First-principles data

formula, space group, system, theory, remark, result
Ba3Au2Zn2As4, P-3m1, -1.5% uniaxial strain along [1-100], BEEF-vdW, -, lowest optical phonon at the zone centre (negative if imaginary) 31.04 cm⁻¹
Ir5Ni, P4/mmm, -, DFT-HSE06, -, lowest optical phonon at the zone centre (negative if imaginary) 83.62 cm⁻¹
Nb4CN, C2/m, -, PET-OMat-S (machine-learned potential), -, lowest optical phonon at the zone centre (negative if imaginary) 136.5 cm⁻¹
Hg2InAlBr4, P1, lattice fixed to that of Hg2InAlCl4, DFT-r2SCAN, -, lowest optical phonon at the zone centre (negative if imaginary) 13.36 cm⁻¹; mean electronic relative permittivity 5.820; long-wavelength refractive index (mean over directions) 2.413
Mg3V2O8, Cmce, +3.6% uniaxial strain along [001], DFT-r2SCAN, -, lowest optical phonon at the zone centre (negative if imaginary) 140.7 cm⁻¹; mean electronic relative permittivity 3.548; long-wavelength refractive index (mean over directions) 1.884
SO3, P2_1/c, under +1.5% shear between [001] and [010], rVV10, -, lowest optical phonon at the zone centre (negative if imaginary) 47.09 cm⁻¹
MgZrIrRh, F-43m, lattice fixed to that of MgTiIrRh, DFT-r2SCAN, -, lowest optical phonon at the zone centre (negative if imaginary) 193.0 cm⁻¹; electron-phonon coupling constant λ 0.050; electrons' mean free path at 300 K 59.52 nm
TaCo2Al, Fm-3m, -1.5% biaxial strain in the (001) plane, DFT-HSE06, -, lowest optical phonon at the zone centre (negative if imaginary) 199.6 cm⁻¹
Ba2C2Te, C2/m, -, DFT-HSE06, -, lowest optical phonon at the zone centre (negative if imaginary) 66.07 cm⁻¹
RuMo5Al2, P-4m2, -, DFT-PBEsol, -, lowest optical phonon at the zone centre (negative if imaginary) 137.4 cm⁻¹; resistivity from phonons at 300 K (in the basal plane) 20.02 μΩ cm; resistivity from phonons at 300 K (along c) 19.40 μΩ cm; electron-phonon coupling constant λ 0.389; electrons' mean free path at 300 K 5.987 nm
LaSeO3F, P21/m, -, DFT-PBEsol, -, lowest optical phonon at the zone centre (negative if imaginary) 36.42 cm⁻¹
AuSn, P2_1/m, -, DFT (LDA), -, lowest optical phonon at the zone centre (negative if imaginary) 49.35 cm⁻¹
L21 MnFe2Ga, Fm-3m, -, PET-OMat-S (machine-learned potential), not the ground state, lowest optical phonon at the zone centre (negative if imaginary) 208.9 cm⁻¹
SrCu2O3, Pmmn, -1% uniaxial strain along [001], DFT-r2SCAN, doubtful: the result may have an error that comes from the set-up or the analysis, lowest optical phonon at the zone centre (negative if imaginary) 125.0 cm⁻¹
IrPSe, Pmn2_1, -, DFT-r2SCAN, -, lowest optical phonon at the zone centre (negative if imaginary) 121.5 cm⁻¹; mean lattice thermal conductivity at 300 K 48.27 W/(m K); mean lattice thermal conductivity at 300 K with a single isotope of each element 50.26 W/(m K)
TiAgCu, I4mm, -, BEEF-vdW, -, lowest optical phonon at the zone centre (negative if imaginary) 157.2 cm⁻¹
ordered ZnS0.8Te0.2, P3m1, uniaxial strain ε = -1% along [1-100], DFT-PBEsol, -, lowest optical phonon at the zone centre (negative if imaginary) 22.31 cm⁻¹
BaCd2S3, Immm, -, DFT-HSE06, -, lowest optical phonon at the zone centre (negative if imaginary) -135.2 cm⁻¹
cubic perovskite CsYbCl3, Pm-3m, -, SG4, -, lowest optical phonon at the zone centre (negative if imaginary) 43.56 cm⁻¹; mean electronic relative permittivity 2.867; long-wavelength refractive index (mean over directions) 1.693; birefringence (extraordinary less ordinary index) 0.000
TiRuCoGa, F-43m, P = 4 GPa, SevenNet-0 (machine-learned potential), -, lowest optical phonon at the zone centre (negative if imaginary) 123.2 cm⁻¹
RuZn2Ge, P6_3/mmc, -, SevenNet-l3i5 (machine-learned potential), doubtful: it relaxed to a cell whose proportions differ from the given one's by over 8%, lowest optical phonon at the zone centre (negative if imaginary) 56.97 cm⁻¹
Sc3Hf2AlRh6, Immm, -1.2% biaxial strain in the (010) plane, DFT-PBEsol, -, lowest optical phonon at the zone centre (negative if imaginary) 89.86 cm⁻¹
MgHfN2, Pnma, -, DFT-PBEsol, -, lowest optical phonon at the zone centre (negative if imaginary) 80.07 cm⁻¹; mean lattice thermal conductivity at 300 K 23.37 W/(m K); mean lattice thermal conductivity at 300 K with a single isotope of each element 23.75 W/(m K)
CdSnSiO5, C2/c, -, MACE-MPA-0 (machine-learned potential), -, lowest optical phonon at the zone centre (negative if imaginary) 17.35 cm⁻¹
Zr2TiAu, P4/mmm, under biaxial strain of -0.8% in the (100) plane, PET-OMat-S (machine-learned potential), -, lowest optical phonon at the zone centre (negative if imaginary) 87.49 cm⁻¹
Au2POF5, Imm2, lattice fixed to that of Ag2POF5, DFT-PBEsol, -, lowest optical phonon at the zone centre (negative if imaginary) -112.7 cm⁻¹
Na2RuBr6, Fm-3m, -, DFT-r2SCAN, "doubtful: the run may have ended in a false, metastable or unconverged electronic or spin state", lowest optical phonon at the zone centre (negative if imaginary) -96.87 cm⁻¹
GaBP2, P-4m2, uniaxial strain ε = -0.5% along [001], DFT-r2SCAN, -, lowest optical phonon at the zone centre (negative if imaginary) 183.3 cm⁻¹; mean lattice thermal conductivity at 300 K 82.31 W/(m K); lattice thermal conductivity across the c axis at 300 K 90.39 W/(m K); lattice thermal conductivity along the c axis at 300 K 66.17 W/(m K); mean lattice thermal conductivity at 300 K with a single isotope of each element 89.64 W/(m K)
In2Al5N4As3, Cm, on the lattice of In2Ga5N4As3, MACE-MPA-0 (machine-learned potential), -, lowest optical phonon at the zone centre (negative if imaginary) 64.31 cm⁻¹
rock salt ScS, Fm-3m, "uniaxial [001] strain of -2.25%, laterally clamped", rev-vdW-DF2, -, lowest optical phonon at the zone centre (negative if imaginary) 316.6 cm⁻¹
In2Ga6Se7S, P3m1, -0.5% biaxial strain in the (0001) plane, PET-MAD-S 1.6+D3(BJ) (machine-learned potential), -, lowest optical phonon at the zone centre (negative if imaginary) 11.26 cm⁻¹
NbTaW2Si2, Fmm2, on the lattice of HfTaW2Si2, DFT-HSE06, -, lowest optical phonon at the zone centre (negative if imaginary) 73.51 cm⁻¹